According to r2SCAN+rVV10, C20H34N4O18U2 [P-1] has a theoretical band-gap energy of 1.4 eV.